Computed values

According to r²SCAN+rVV10, CHF3 on 1 ML H-capped Si(110) (one H atop each top Si) (not dissociated, surface concentration 0.80E14 cm-2) has a nearest nonbonded approach of adsorbate H to surface H of 2.51 Å, a largest change in carbon-fluorine bond length on adsorption of 0.002 Å and a largest change in carbon-hydrogen bond length on adsorption of 0.001 Å.